First-principles data

Calculations on hydrogen interstitial defect in a-Sn-Zn-O, Sn/Zn = 1/1 (S1 (155-atom structural model)) with HSE06 (relaxed in HSE06) (remark: a learned potential made the glass; not checked against measurements; the RPA puts such levels lower in energy) yield an E<sub>CBM</sub> − ε(+1/-1) for the lowest-energy site at each q (hydride only at q = -1) of -1.06 eV and a (+1/-1) charge transition level below the conduction band minimum, between the most stable site of each charge state of -0.44 eV.

With DFT-HSE06, we obtain for oxygen interstitial defect in a-Ga-Zn-O, Ga/Zn = 2/1 (at a site where it rests at charge 0 as a peroxide ion, with O bonded to Ga at 1.89 Å, Ga at 2.00 Å, Zn at 2.45 Å, and O bonded to Zn at 1.97 Å, Ga at 2.07 Å) (remark: a learned potential made the glass; not checked against measurements, and a related check on crystals missed; a single hole may be bound too weakly; one site in one model) a (0/−) level's depth below the conduction band minimum of 1.06 eV.

Calculations on Hf atom occupying the B lattice site of a freestanding h-BN single layer with r2SCAN+rVV10 (remark: depends on the cell's size; the electrons may not be bound; the conduction band edge is a weakly bound state; such values missed their lab check) yield a (0/−) level's depth below the conduction band minimum of 0.08 eV.

Calculations on oxygen interstitial defect in a-In-Zn-O, In/Zn = 5/1 (site hosting a peroxide (O–O) dimer at q = 0, O neighbours Zn at 2.02, 2.04 Å and In at 2.26 Å, partner O neighbours In at 2.14, 2.15 Å) with DFT-r2SCAN (remark: a learned potential made the glass; not checked against measurements, and a related check on crystals missed; a single hole may be bound too weakly; one site in one model; includes a lasting rearrangement of the glass) yield a (0/−) level's depth below the conduction band minimum of 0.75 eV and a (0/−) level relative to the valence band maximum of 0.12 eV.

Calculations on interstitial hydrogen in amorphous indium gallium magnesium oxide (In:Ga:Mg = 1:1:1) (S4 (154-atom structural model)) with HISS (remark: a learned potential made the glass; not checked against measurements) yield an E<sub>CBM</sub> − ε(+1/-1) for the lowest-energy site at each q (hydride only at q = -1) of -0.23 eV and a (+1/-1) charge transition level below the conduction band minimum, between the most stable site of each charge state of 0.00 eV.

Calculations on hydrogen interstitial defect in a-In-Ge-O, In/Ge = 5/1 (S1 (155-atom structural model)) with DFT-HSE06 (remark: a learned potential made the glass; not checked against measurements; the RPA puts such levels lower in energy; the trap may ionise in a larger cell) yield a (+1/-1) charge transition level below the conduction band minimum, between the most stable site of each charge state of -0.74 eV.

With DFT-r2SCAN, we obtain for interstitial H in amorphous In-Al-Zn oxide (In:Al:Zn = 3:1:2) (154-atom sample no. 3) (remark: a learned potential made the glass; not checked against measurements; the RPA puts such levels lower in energy; the trap may ionise in a larger cell) a (+1/-1) charge transition level below the conduction band minimum, between the most stable site of each charge state of -0.93 eV.

With DD-RSH-CAM, we obtain for interstitial Cu in ferroelectric LiNbO3 [R3c] (remark: a lower state may be missing; less sure for a partly filled d or f shell; the guest may have taken a host atom's site; this method missed its lab check) a (+/0) level's depth below the conduction band minimum of 0.94 eV.

Calculations on interstitial oxygen in amorphous indium gallium zinc oxide (In:Ga:Zn = 2:1:1) (site hosting a peroxo group at defect charge 0, one O bound to two In (2.25, 2.34 Å) and the other to three In (2.23, 2.29, 2.30 Å)) with DFT-r2SCAN (remark: a learned potential made the glass; not checked against measurements, and a related check on crystals missed; the RPA puts such levels lower in energy; one site in one model; includes a lasting rearrangement of the glass) yield a (0/2−) level's depth below the conduction band minimum of 0.65 eV.

Calculations on interstitial H in amorphous In-Ga-Sn oxide (In:Ga:Sn = 4:1:1) (155-atom sample no. 4) with DFT-HSE06 (remark: a learned potential made the glass; not checked against measurements; the RPA puts such levels lower in energy) yield an E<sub>CBM</sub> − ε(+1/-1) for the lowest-energy site at each q (hydride only at q = -1) of -1.30 eV and a (+1/-1) charge transition level below the conduction band minimum, between the most stable site of each charge state of -1.08 eV.

Calculations on hydrogen-occupied oxygen vacancy (one H) in a-In-Sn-Zn-O, metal atomic ratio In:Sn:Zn = 4:1:1 (site-averaged value) with DFT-HSE06 (remark: a learned potential made the glass; not checked against measurements; the RPA puts such levels lower in energy; some of its traps are shallow in r2SCAN, and may ionise in a larger cell; leaves out sites that trap nothing; at some sites another trap is over 1 eV lower) yield a (+/−) level's depth below the conduction band minimum of -1.11 eV and a (+1/-1) charge transition level below the conduction band minimum, after any downhill hop in each charge state of -1.37 eV.

With DFT-HSE06, we obtain for V_O defect in amorphous In-Sn oxide, In/Sn = 1/1 (mean of 5 O sites, each with 2 In + 1 Sn nearest neighbours) (remark: a learned potential made the glass; not checked against measurements; the RPA puts such levels lower in energy; some of its traps are shallow in r2SCAN, and may ionise in a larger cell) a (+2/0) charge transition level below the conduction band minimum, after any downhill hop in each charge state of -0.43 eV.

Calculations on oxygen interstitial defect in a-In-Zn-O, In/Zn = 2/1 (site where it relaxes to a peroxide ion in the 0 charge state, with one O coordinated to In at 2.11 and 2.23 Å and the other to Zn at 1.97 Å and In at 2.20 Å) with HISS (remark: a learned potential made the glass; not checked against measurements, and a related check on crystals missed; one site in one model; includes a lasting rearrangement of the glass) yield a (0/2−) level's depth below the conduction band minimum of 1.12 eV and a (0/2−) level relative to the valence band maximum of 1.73 eV.

With DD-PBE0, we obtain for O interstitial in amorphous In<sub>2</sub>O<sub>3</sub> (site-averaged value) (remark: a learned potential made the glass; not checked against measurements, and a related check on crystals missed) a (0/2−) level's depth below the conduction band minimum of 0.87 eV.

With HISS, we obtain for self-trapped holes (a peroxide at charge +2) in amorphous InGaZnO4 (cooled at 270 K/ps) (on atoms up to a few Å from an O site at the VB top, whose original bonds measured 1.94, 1.99 and 2.00 Å to Zn and 2.22 Å to In) (remark: a learned potential made the glass; not checked against measurements, and a related check on crystals missed; a single hole may be bound too weakly; one site in one model; includes a lasting rearrangement of the glass) a (2+/+) level's depth below the conduction band minimum of 1.35 eV, a (+/0) level's depth below the conduction band minimum of 1.91 eV, a (2+/+) level relative to the valence band maximum of 2.16 eV and a (+/0) level relative to the valence band maximum of 1.60 eV.

With DD-PBE0, we obtain for O-site F in amorphous In-Zn mixed oxide ([In]:[Zn] = 1:2) (at an O site with original Zn–O bonds of 1.96 and 2.03 Å and In–O bonds of 2.06 and 2.46 Å) (remark: a learned potential made the glass; not checked against measurements; one site in one model; one of its charges may have a lower form) a (+/−) level's depth below the conduction band minimum of -0.62 eV.